Calculations on the reaction Hf-O + H2S → Hf-SH + H-O of one molecule with one Hf-O bond in a-HfSiO4 (for one reaction site picked to give a low-energy transition state, where O joining 1 Si and 1 Hf at 164° is displaced from Hf bonded to 6 O, breaking a 2 Å bond) with PBE0-D3(BJ) on r2SCAN+rVV10 geometries (remark: a learned potential made the glass; the attacked bond doesn't fully break) yield a calculated gap of the cell at Γ (in the product) of 5.81 eV.
Calculations on a C atom (in C2H5; bonded to 2 H and C, and to Si of the surface) of reacted C2H6 (split into C2H5 (on Si) and H (on N)) on bare (0001)-oriented β-Si3N4 surface (adsorption density 0.67 nm⁻²) with r2SCAN ΔSCF on r2SCAN+rVV10 geometries (remark: not checked against measurements; the surface is metastable, as it has a lower form; other products may be lower) yield a core-level C 1s binding-energy shift (relative to C bonded to 3 H and C in gaseous C2H6) of -1.60 eV, an initial-state part of the C 1s shift (relative to C bonded to 3 H and C in gaseous C2H6) of 0.36 eV and a final-state (screening) part of the C 1s shift (relative to C bonded to 3 H and C in gaseous C2H6) of -1.96 eV.
Calculations on a vacancy–nitrogen defect pair (V_O–N_O) in zircon (ZrSiO4) (charge 0, spin 1/2, about Cs symmetry, nucleus: O with 1 Si at 1.63 Å and 2 Zr at 2.13 to 2.26 Å, 1.63 Å from the atom with the most spin, mean of 2 alike) with r2SCAN on HSE06 geometries (remark: this charge is never the stable one; in a test radical the isotropic part was over 25% off the all-electron value) yield an isotropic ¹⁷O hyperfine coupling a of -26.2 MHz and an axial ¹⁷O hyperfine coupling b (A∥ = a + 2b) of -6.91 MHz.
Calculations on gaseous ZrFCl (name: chlorofluorozirconium) with binary-encounter-Bethe (BEB) theory on G0W0 levels//ωB97X-D3(BJ) (remark: not checked against measurements) yield a total electron-impact ionization cross section at 50 eV of 9.54 Å², a total electron-impact ionization cross section at 70 eV of 9.93 Å², a total electron-impact ionization cross section at 100 eV of 9.60 Å², a total electron-impact ionization cross section at 200 eV of 7.64 Å², a total electron-impact ionization cross section at 500 eV of 4.53 Å² and a total electron-impact ionization cross section at 1000 eV of 2.76 Å².
Calculations on a Si atom (bonded to 3 O and C) of intact adsorbed (3-aminopropyl)triethoxysilane on clean (0001) surface of ruthenium (adsorption density 0.63 nm⁻²) with RPBE ΔSCF on r2SCAN+rVV10 geometries (remark: not checked against measurements) yield a core-level Si 2p3/2 binding-energy shift (relative to Si bonded to 3 O and C in gaseous APTES, after adding the adsorbate-free surface's work function) of 0.74 eV.
Calculations on the gas-phase ion-pair formation e⁻ + Ti(CH2tBu)Cl3 → Ti(CH2tBu)Cl2⁺ (rearranged) + Cl⁻ + e⁻ with r2SCAN-D4//ωB97X-D3(BJ) (remark: not checked against measurements) yield a thermochemical threshold energy at 0 K of 7.63 eV.
With r2SCAN+rVV10, we obtain for substitutional palladium on the magnesium site in ordered Mg0.5Zn0.5Se [P-4m2] (atomically ordered alloy) a Bader charge of the Pd atom (defect charge 0) of 0.29 e, a Bader charge of the Pd atom (defect charge -1) of 0.14 e and a Bader charge of the Pd atom (defect charge -2) of -0.23 e.
Calculations on a vacancy–carbon defect pair (V_S–C_S) in tungstenite (WS2) [P6_3/mmc] (2H polytype, at the measured lattice, charge -1, Cs but nearly C3v symmetry, local vibrational mode: the highest of 3) with PBEsol yield a harmonic wavenumber of 764 cm-1.
Calculations on an O atom (bonded to 3 In and 1 Zn; 3.02 Å from the defect) at an O vacancy (charge 0; the missing O was bonded to 1 In and 3 Zn; nearest metals Zn at 1.5 Å, In at 1.9 Å, Zn at 2.3 Å, Zn at 2.5 Å and Zn at 3.7 Å) in a-In–Ga–Zn–O with cation ratio In:Ga:Zn = 2:1:2 with r²SCAN (remark: not checked against measurements; a learned potential made the glass; with the core hole its sign may differ) yield an initial-state O 1s binding-energy shift (relative to its element's mean in the defect-free film) of 0.06 eV and an initial-state O 1s binding-energy shift (relative to the same atom without the defect) of -0.09 eV.
With r2SCAN on HSE06 geometries, we obtain for a fluorine–aluminum defect pair (F_O–Al_Si) in sinoite (Si2N2O) (charge -1, spin 1/2, about C1 symmetry, nucleus: Al with 3 N at 1.83 to 1.87 Å and 1 F at 1.84 Å, part of the defect, 2.86 Å from the atom with the most spin) (remark: this charge is never the stable one; the isotropic part lacks core polarization) an isotropic ²⁷Al hyperfine coupling a of 60.2 MHz and an axial ²⁷Al hyperfine coupling b (A∥ = a + 2b) of 7.86 MHz.
With ωB97M-V//r2SCAN+rVV10, we obtain for the reaction Sn(OCH3)2* + F* + CH3OH(g) → Sn(OCH3)3* + HF(g) at a top Sn atom (originally bonded to 6 F) on SnF4(001) slab (lateral cell area of 1.65 nm²) (remark: not checked against measurements) a reaction energy of the ligand's uptake of 0.15 eV.
With r2SCAN+rVV10, we obtain for a free-standing (101) film of 8 cation layers cut from polar orthorhombic (Pca21) ZrO2 (polar axis c, with 1 HCl taken up on each face per 37 Å² cell, faces named by its polarization as cut) (remark: not checked against measurements; the film left that phase as it relaxed, and what it became depends on the search) a mean bond length of OH bound to 2 cations (at the polarization's negative face) of 2.18 Å and a mean Bader charge of OH bound to 2 cations (at the polarization's negative face) of -0.70 e.
With harmonic transition-state theory on optB88-vdW//rev-vdW-DF2, we obtain for O2* → 2 O* on EtCp-precovered Rh(211) (1.7 EtCp/nm²) (simulation cell of 1.78 nm² in the surface plane) (remark: the same calculation in rev-vdW-DF2 missed its lab check on clean surfaces' barriers; any barrier to entering the layer is left out) a log10 of the reaction probability per collision from the gas (300 °C, if the layer doesn't block it) of 0.0.
Calculations on a Zn atom (bonded to 5 O; to 4 O without the defect; 2.45 Å from the defect) at interstitial H (charge -1; as a hydroxyl; nearest metals Zn at 2.4 Å, Zn at 2.4 Å, Ga at 2.6 Å, In at 2.7 Å and Ga at 3.0 Å) in a-In–Ga–Zn–O with cation ratio In:Ga:Zn = 1:3:6 with HSE06 on r2SCAN geometries (remark: such values missed their lab check; a learned potential made the glass; metals trap two of the electrons, and in HSE06 such forms are almost never as stable as charge +1; includes a lasting rearrangement of the glass) yield a quadrupole coupling C_Q of ⁶⁷Zn of 23.4 MHz.
With optB86b-vdW on r2SCAN geometries, we obtain for Sb migration by the vacancy mechanism in WC [P-6m2] (on W's site, paired with a vacancy of W, rich limits set by the pure elements or spontaneous vacancies, ignoring other compounds) (remark: the same calculation in r2SCAN missed its lab check; diffusion in real samples may be far faster) an activation energy of diffusion with equilibrium vacancies (W-rich) of 9.92 eV and an activation energy of diffusion with equilibrium vacancies (C-rich) of 9.42 eV.
With HSE06 on r2SCAN+rVV10 geometries, we obtain for Hf0.75Zr0.25O2:Sr (6.25 cat%) in the monoclinic P21/c phase with compensating V_O on 3.12% of sites (zero external stress, random alloy modelled by one Hf23Zr7Sr2O62 SQS) (remark: not checked against measurements) an energy relative to the polar Pca21 phase of -42.2 meV per formula unit.
With a mean-field microkinetic model on r2SCAN+rVV10//rev-vdW-DF2 (worse than guessing on published processes), we obtain for thermal ALD of Ti5Si3 on Si/Ti-terminated Ti5Si3(0001) from Ti(N(CH3)2)2Cl2, then SiH2Cl2 (doses: 10 Pa for 2 s then 100 Pa for 10 s, with 5 s purges) (remark: this model missed its lab check; growth from the precursor alone may be false; the model has no sink for the precursor's carbon, so any that stays limits growth; some by-products' volatility is assumed; no growth of Ti5Si3, with solid TiCl3 favoured; that may be false, as this functional puts deposition too far uphill) a net Si growth per cycle (100 °C) of 0.00 atoms/nm² and a net Ti growth per cycle (100 °C) of 0.00 atoms/nm².
With HSE06, we obtain for an oxygen–chlorine defect pair (O_i–Cl_O) in alpha-Al2O3 [R-3c] (charge 0, spin 1/2, about C1 symmetry, nucleus: O with 3 Al at 1.84 to 1.95 Å and 1 O at 1.86 Å, part of the defect and with the most spin) (remark: this charge is never the stable one) a principal ¹⁷O hyperfine value (smallest in size) of 20.7 MHz, a principal ¹⁷O hyperfine value (middle in size) of 21.2 MHz, a principal ¹⁷O hyperfine value (largest in size) of -236 MHz and a core-polarization part of the isotropic ¹⁷O hyperfine coupling of 72.4 MHz.
Calculations on the aqueous half-reaction [WOF3(H2O)2] + e⁻ ⇌ [WF3(OH)2(H2O)]⁻ with ωB97M-V/SMD//B3LYP-D4 with 12 explicit outer waters (remark: the method's mean absolute error on like measurements is 0.19 V; a species may have a lower form) yield a standard reduction potential vs SHE of -0.84 V.
Calculations on In interstitial in a-WO3 (midgap Fermi level) with HSE06 on r2SCAN geometries (remark: not checked against measurements; a learned potential made the glass; this method may prefer other sites) yield a most stable charge state of 3 e.
With CCSD(T)//ωB97X-D3(BJ), we obtain for the gas-phase dissociative ionization e⁻ + SnH3(NMe2) → SnH3 + NMe2⁺ (rearranged) + 2 e⁻ (remark: not checked against measurements) a thermochemical threshold energy at 0 K of 8.36 eV.
Calculations on a boron antisite on the nitrogen site in cubic BN (charge +3, spin 1/2, about C1 symmetry, nucleus: N with 5 B at 1.58 to 1.71 Å, 1.7 Å from the atom with the most spin) with PBEsol on HSE06 geometries (remark: this charge is never the stable one) yield an isotropic ¹⁴N hyperfine coupling a of 5.76 MHz, an axial ¹⁴N hyperfine coupling b (A∥ = a + 2b) of 1.83 MHz, a quadrupole coupling eQVzz/h of ¹⁴N of 2.15 MHz and a net spin on the atom (in its Voronoi cell) of 0.028 electrons.
Calculations on cyclo[CH2CH2CH2CHCH]* on Ir(100) with r2SCAN+rVV10//rev-vdW-DF2 (remark: the same calculation in rev-vdW-DF2 missed its lab check on binding energies) yield a harmonic free energy of adsorption at 10 Pa (200 °C) of -0.86 eV, a harmonic free energy of adsorption at 10 Pa (300 °C) of -0.58 eV and a harmonic free energy of adsorption at 10 Pa (400 °C) of -0.30 eV.
Calculations on a C atom (in C4H12NSi; bonded to 2 H, N and C; one of 2 alike) of the adsorbed product of the step O-H* + SiH2(NEt2)2 → O-SiH2(NEt2)* + HNEt2 on OH- and H-passivated Ge(100)-2×1 (one of each per dimer, OH lining one side of the row and H the other) (adsorption density 0.78 nm⁻²) with r2SCAN on r2SCAN+rVV10 geometries (remark: the product may have lower forms) yield a Bader charge of C (ground state) of 0.40 e, a Bader charge of C (with the core hole, counting its charge) of -0.73 e, an adsorbate's gain of Bader electrons with the core hole (which overstates the charge transfer) of 0.09 and a range of the initial-state C 1s shifts over the like atoms (highest less lowest) of 0.10 eV.